{"compound": "β-O2Pt", "system": "(1 1 0) surface plane, 9.5-Å-thick slab", "method": "r2SCAN", "workfunction [eV]": 7.0}
{"compound": "Ni2V3", "space_group": "I4/mmm", "system": "(1 0 1) surface plane, 9.9-Å-thick slab", "method": "vdW-DF", "workfunction [eV]": 4.0}
{"compound": "AuIn3Sr2", "space_group": "Cm", "system": "(0 1 0) surface plane, 9.7-Å-thick slab", "method": "mTASK", "workfunction [eV]": 3.1}
{"compound": "Cu4Ge2Ti3", "space_group": "P-62m", "system": "(10-10) surface plane, 5.3-Å-thick slab", "method": "r2SCAN+rVV10", "workfunction [eV]": 3.8}
{"compound": "Mg5Rh6Cu", "space_group": "Immm", "system": "(001) surface, 6.5 Å film", "method": "HSE06", "workfunction [eV]": 4.5}
{"compound": "Cr2Rh5", "system": "(001)-cut slab, thickness ≈ 10 Å, indexed as {11-23} in the underlying hexagonal cell, Ir substituted for the outermost Rh", "method": "r2SCAN", "remark": "doubtful", "workfunction [eV]": 4.6}
{"compound": "MoNbS2Se2", "space_group": "C2/m", "system": "free-standing 2D crystal, 2 monolayers", "method": "vdW-DF-cx", "remark": "doubtful", "workfunction [eV]": 6.0}
{"compound": "InLa5Se4", "space_group": "I4/m", "system": "(1 1 0) surface plane, 13.7-Å-thick slab", "method": "r2SCAN", "workfunction [eV]": 2.3}
{"compound": "B12Pu", "space_group": "Fm-3m", "system": "(0 0 1) surface plane, 11.1-Å-thick slab", "method": "PBEsol", "workfunction [eV]": 5.2}
{"compound": "Sr3Ir2Ga4", "space_group": "C2/m", "system": "(010) surface, 8.9 Å film", "method": "HSE12s", "workfunction [eV]": 3.3}
{"compound": "IrPd8", "space_group": "I4/mmm", "system": "(0 0 1) surface plane, 5.8-Å-thick slab", "method": "PBEsol", "workfunction [eV]": 5.2}
{"compound": "AlPb2Ti5", "space_group": "I4/mcm", "system": "(1 0 1) surface plane, 4.6-Å-thick slab", "method": "r2SCAN+SOC", "workfunction [eV]": 4.0}
{"compound": "CoCuSn2", "space_group": "P-6m2", "system": "(11-20) surface plane, 4.0-Å-thick slab", "method": "PBEsol", "workfunction [eV]": 4.3}
{"compound": "Al5Co6Nb", "space_group": "Cmmm", "system": "(0 1 0) surface plane, 18.3-Å-thick slab", "method": "HSE06", "remark": "doubtful", "workfunction [eV]": 4.7}
{"compound": "SrCa2Cu9", "space_group": "C2/m", "system": "(100) surface, 12.6 Å film", "method": "PBEsol", "workfunction [eV]": 3.4}
{"compound": "AgBaMg2Si", "space_group": "I4mm", "system": "(1 0 0) surface plane, 4.5-Å-thick slab", "method": "LDA", "workfunction [eV]": 2.6}
{"compound": "TaRhP", "space_group": "Pnma", "system": "(010) surface, 5.6 Å film", "method": "r2SCAN+SOC", "workfunction [eV]": 4.6}
{"compound": "V3WAl2C2", "space_group": "P3m1", "system": "(11-20) surface, 7.3 Å film", "method": "SOGGA", "workfunction [eV]": 3.9}
{"compound": "Nb5Mo4", "space_group": "I4/mmm", "system": "(110) surface, 20.4 Å film", "method": "HSE06", "workfunction [eV]": 4.6}
{"compound": "Ni4Pd", "system": "(110)-cut slab, parent-cubic {210} orientation, thickness of about 8 Å, with replacement of the outermost nickel by iron", "method": "HSE06", "remark": "doubtful", "workfunction [eV]": 3.6}
{"compound": "LaIrPdGa2", "space_group": "P4/nmm", "system": "(100) surface, 8.5 Å film", "method": "PBEsol", "workfunction [eV]": 3.9}
{"compound": "AlSiY", "space_group": "P-62m", "system": "(10-10) surface plane, 12.1-Å-thick slab", "method": "r2SCAN+SOC", "workfunction [eV]": 3.1}
{"compound": "SbTeY2", "space_group": "R-3m", "system": "(11-20) surface plane, 6.5-Å-thick slab", "method": "PBEsol", "workfunction [eV]": 3.5}
{"compound": "In3MgY4", "space_group": "I4/mmm", "system": "(1 0 0) surface plane, 5.2-Å-thick slab", "method": "PBEsol", "workfunction [eV]": 3.5}